YVGe (P4/nmm) / PBEsol / lowest Γ-point phonon frequency excluding acoustic modes (imaginary reported as negative) 111.1 cm^-1
Ga2BN2P (Imm2), (100) surface, 9.6 Å film / HSE06 / E_vac − E_VBM 5.87 eV
TaW2MoAs6 (Cm), neutral Ta-on-As antisite (next to 1 As, 1 Mo, 2 Ta and 1 W), 30-atom cell / PBEsol / DOS near E_F (about ±0.4 eV) 0.439 states/eV per atom
Tl4ZrSe4 (C2/m), two-dimensional structure, 2 monolayers / rev-vdW-DF2 / conduction band minimum below the vacuum level 3.55 eV
CoNi2Cu2Al5 (P4mm), (110) slab, 8.2 Å thick / r2SCAN / net magnetization 0.09 μ_B/atom
BaSr2RhO5 (Immm), (010) slab, 8.9 Å thick / optPBE-vdW / DOS near E_F (about ±0.2 eV) 0.339 states/eV per atom / spin polarization near the Fermi level -58.98 % / largest local spin magnetic moment μ_spin 0.752 Bohr magnetons
V4MoMn5 (P4/mmm) / r2SCAN / E_f -0.06 eV per atom
NaCaP (F-43m), (110) slab, 14.2 Å thick / r²SCAN+D3(BJ) / calculated band-gap energy 1.73 eV